Task: estimate the evGW0 result for Al2B2CaO7 (R-3c).
Answer: calculated energy gap 8.72 eV

Q: What does DFT-r2SCAN give for magnesium tin nitride (I-42d)?
A: The ΔEf is -0.48 eV atom⁻¹.

Task: estimate the r²SCAN+D4 result for Br3ClNb (Cc) (spin polarization neglected).
Answer: ΔEf -1.16 eV atom⁻¹

Task: estimate the DFT-r2SCAN result for As2CaMn2 (I4/mmm).
Answer: largest local moment 3.81 μ_B, net magnetization 0.00 T and energy by which FM order is favored over the best competing order -392.8 meV per magnetic atom